First-principles data

At the PET-OMat-S+D3(BJ) (machine-learned potential) level, orthorhombic Li2GeO3 (Cmc2_1) (-0.5% biaxial strain in the (010) plane) (remark: without LO-TO splitting) shows an ω_max(Γ) of 778 1/cm.

According to MACE-MPA-0+D3(BJ) (machine-learned potential), cubic K2AgInF6 (Fm-3m) has an atomic volume of 18.1 Å^3/atom.